First-principles data

| crystal | symmetry | theory | remark | excess enthalpy over a mechanical mixture of Cmc21 Ag2PbS3 and Cmc21 Ag2SiS3 [meV atom⁻¹] |
|---|---|---|---|---|
| Ag4PbS6Si | Cm | MN15 | doubtful: it includes the strain energy of another functional's geometry | 1.934 |